Computed values

polar orthorhombic (Pca21) HfO2 with Mg on 6.25% of the cation sites and Mo on 6.25% of the cation sites (stress-free, one quasi-random Hf28Mg2Mo2O64 cell, uniform polarization reversal with the polar and spacer layers swapping roles) was studied in r2SCAN+rVV10, where its anion switching displacement relative to the cations (mean) equals 0.555 Å and its path-averaged Z* per anion equals -1.98 e.